According to HSE06 hybrid DFT, TlReCl6 in C2/c has a computed least direct gap of 0.62 eV.